{"compound": "SiH2I2* dissociation to SiHI2* + H* on the (10-12) face of Si-terminated TaSi2 carrying 3.9 N(CH3)2 per nm²", "system": "slab area 1.53 × 10⁻¹⁴ cm² per cell", "method": "RPBE//rev-vdW-DF2", "remark": "the surface itself rearranges; the layer rearranges into a higher form than its reference, and a lower one may exist; the barrier may be far too high, as the top wasn't joined to the reactant; no saddle, as the path falls straight to the products", "energy of the proposed path's top above the separately adsorbed products [eV]": 0.48}